Calculations on the band of the symmetric C-H stretch of CH3 bonded to O (8 modes per cell) on α-cristobalite SiO2(101) with 4.9 OCH3 per nm² (1.6 nm² cell) with rev-vdW-DF2 (remark: not checked against measurements) yield an infrared intensity (per cell, field normal to the surface) of 120 km/mol.